First-principles data

Pd2NiAg3Sn2 [Pm] was studied in DFT (PBEsol), where its electronic density of states near the Fermi level (within about 0.4 eV) equals 0.477 states/eV per atom.

An As-on-Bi substitution in monoclinic Bi$_{2}$Au$_{9}$La [C2/m] (1 in 6) was studied in DFT (r2SCAN), where its electronic density of states near the Fermi level (within about 0.4 eV) equals 0.389 states/eV per atom.

Si substituting for Ge (4-fold site) in La2Au4GaGe3 [C222] (1 in 9) was studied in DFT (r2SCAN), where its electronic density of states near the Fermi level (within about 0.4 eV) equals 0.343 states/eV per atom.

TaNbO5 [P21/m] was studied in vdW-DF-cx (remark: doubtful: it includes the strain energy of another functional's geometry), where its E$_{f}$ equals -2.86 eV per atom.

triclinic V$_{6}$Ni$_{6}$O$_{19}$Cl$_{2}$ [P1] (middle pair) was studied in r2SCAN+rVV10, where its total spin moment m$_{s}$ of the cell equals 14 Bohr magnetons and its largest local magnetic moment (spin contribution) equals 1.676 Bohr magnetons.

Within DFT (r2SCAN), CsRbK4O2Cl2 [P4/m] is found to have a VRH shear modulus G of 11.42 GPa, a modulus of elasticity (Hill average) of 28.93 GPa, a Poisson's ratio (Voigt–Reuss–Hill average) of 0.266, a longitudinal sound velocity v$_{l}$ (polycrystalline) of 3.617 km s⁻¹, a polycrystalline transverse sound velocity of 2.042 km s⁻¹ and a θ$_{D}$ from the mean sound velocity of 220.2 K.

The (010) facet of orthorhombic Ga$_{3}$La$_{3}$Ge [Imm2] (11.1 Å film) was studied in hybrid DFT (HSE06), where its electronic density of states near the Fermi level (within about 0.2 eV) equals 0.550 states/eV per atom.

A Sn-on-Bi substitution (site 2 of 2) in rhombohedral Bi$_{3}$Se$_{4}$ [R$\bar{3}$m] (1 in 12) was studied in HSE06+D3(BJ), where its substitution energy E$_{sub}$ equals -0.61 eV.

Within optB86b-vdW, hexagonal Cr$_{3}$Nb$_{2}$Si [P6$_{3}$/mmc] is found to have an electronic density of states near the Fermi level (within about 0.4 eV) of 0.632 states/eV per atom.

A C-on-N substitution (site 2 of 6) in trigonal AlIn$_{2}$N$_{3}$ [P3m1] (1 in 18) was studied in LAK (remark: doubtful: it includes the strain energy of another functional's geometry), where its substitution energy E$_{sub}$ equals 3.37 eV.

The (10$\bar{1}$0) facet of trigonal PtB [P$\bar{3}$m1] (10.6 Å film) was studied in hybrid DFT (HSE06), where its calculated band gap equals 0.00 eV.

Within WC, the (110) facet of tetragonal Al$_{8}$Au [I4/mmm] (12.0 Å film) is found to have a work function φ of 4.49 eV.

monoclinic Zn$_{3}$HgTe$_{4}$ [Cm] was studied in DFT (r2SCAN), where its directional harmonic mean hole mass ⟨1/m$_{h}$*⟩⁻¹ equals 0.186 m_e.

monoclinic TiCsTe$_{2}$ [C2/c] was studied in hybrid DFT (HSE06), where its E$_{f}$ equals -1.10 eV per atom.

A neutral vacancy on the Pd sublattice in monoclinic Cu$_{4}$Pd [C2/m] (30-atom cell) was studied in hybrid DFT (HSE06), where its electronic density of states near the Fermi level (within about 0.4 eV) equals 0.229 states/eV per atom.

Within TM, trigonal Sn$_{6}$Au$_{2}$NiPd$_{6}$ [P3m1] is found to have an electronic density of states near the Fermi level (within about 0.4 eV) of 0.401 states/eV per atom.

The (10$\bar{1}$0) facet of trigonal La$_{2}$CaTe$_{3}$ [P$\bar{3}$m1] (15.5 Å film) was studied in BLYP, where its work function φ equals 3.08 eV.

The (110) facet of monoclinic Ni$_{3}$Te$_{2}$Se$_{4}$ [C2/m] (14.4 Å film) was studied in r2SCAN+rVV10, where its work function φ equals 5.35 eV.

A Si-on-In substitution (next to 4 P) in trigonal Ga$_{3}$In$_{3}$P$_{2}$As$_{4}$ [P3m1] (1 in 9) was studied in PET-OMat-S (machine-learned potential), where its substitution energy E$_{sub}$ equals 0.50 eV.

A Cu-on-Pd substitution (site 2 of 3) in tetragonal BiPd$_{4}$La$_{2}$Sb$_{3}$ [P$\bar{4}$m2] (1 in 16) was studied in DFT (r2SCAN), where its unit-cell parameter a equals 4.655 Å, its unit-cell parameter c equals 10.79 Å, its average distance from the dopant site to its 4 nearest neighbors equals 2.650 Å and its change in average atomic volume equals -0.264 %.

Within DFT (PBEsol), tetragonal Pt$_{7}$V [I4/mmm] is found to have a single-crystal elastic constant C13 of 230.1 GPa, a single-crystal elastic constant C33 of 379.9 GPa, a single-crystal elastic constant C44 of 112.4 GPa, a largest local magnetic moment (spin contribution) of 0.589 Bohr magnetons, a Poisson's ratio (Voigt–Reuss–Hill average) of 0.346 and a longitudinal sound velocity v$_{l}$ (polycrystalline) of 4.538 km s⁻¹.

Within DFT (LDA), a Pb-on-Sc substitution in AlB2-type ScB$_{2}$ (6.25% Pb) is found to have an electronic density of states near the Fermi level (within about 0.4 eV) of 0.291 states/eV per atom.

The (100) facet of tetragonal Sr$_{5}$Se$_{4}$Te [I4/m] (14.9 Å film) was studied in DFT (PBEsol), where its E$_{vac}$ − E$_{CBM}$ equals 2.55 eV.

Y4Ir7Ge6 [Im-3m] was studied in r2SCAN+SOC (remark: doubtful: it includes the strain energy of another functional's geometry), where its E$_{f}$ equals -0.93 eV per atom.

The (10$\bar{1}$0) facet of D019 Ir$_{3}$W (14.3 Å film) was studied in DFT (r2SCAN), where its mean NN distance equals 2.680 Å, its z$_{max}$ − z$_{min}$ of the slab's atomic positions equals 12.49 Å and its shortest interatomic distance equals 2.640 Å.

The (010) facet of orthorhombic NiZrB$_{4}$ [Cmmm] (9.1 Å film) was studied in DFT (PBEsol), where its electronic density of states near the Fermi level (within about 0.2 eV) equals 0.251 states/eV per atom.

An Ir-on-Co substitution in orthorhombic Pt$_{7}$Co$_{2}$ [Fmmm] (1 in 6) was studied in PBEsol+DMFT, where its largest screened d-shell local moment in the paramagnetic phase equals 1.764 Bohr magnetons and its largest instantaneous d-shell moment m$_{inst}$ equals 1.990 Bohr magnetons.

Within hybrid DFT (HSE06), scheelite-type WBaO$_{4}$ is found to have a calculated largest spacing between adjacent energy levels near the Fermi level of 6.418 eV and a calculated ε(lowest unoccupied) − ε(highest occupied) of 6.418 eV.

Within hybrid DFT (HSE06), the (11$\bar{2}$0) facet of trigonal Zn$_{2}$CdSe$_{2}$Te [P3m1] (6.3 Å film) is found to have a calculated band gap of 2.56 eV.

triclinic Hf$_{4}$SSe$_{4}$Te$_{3}$ [P1] was studied in r2SCAN+D3(BJ), where its unit-cell parameter a equals 3.808 Å, its b-axis lattice constant equals 6.596 Å and its unit-cell parameter c equals 13.45 Å.

Within DFT (r2SCAN), the (100) facet of monoclinic SnGe$_{2}$ [C2/m] (18.9 Å film, hydrogen-capped) is found to have a nucleus-to-nucleus film thickness excluding hydrogen atoms of 16.67 Å and a d$_{min}$ (non-H atoms only) of 2.442 Å.

A neutral Hf vacancy in Hf2Zr3MoN6 [P31m] (36-atom cell) was studied in hybrid DFT (HSE06), where its electronic density of states near the Fermi level (within about 0.4 eV) equals 0.285 states/eV per atom.